Q: What does r2SCAN give for MgPdP (space group P-62m)?
A: The width of the hyperbolic region is 0.00 eV and the average imaginary part of the interband relative permittivity (800–2500 nm) is 23.

Q: What does r2SCAN give for La1 Pd1 Rh1 Sb1 Sn1 (space group P4/nmm)?
A: The width of the hyperbolic region is 0.00 eV and the average imaginary part of the interband relative permittivity (800–2500 nm) is 25.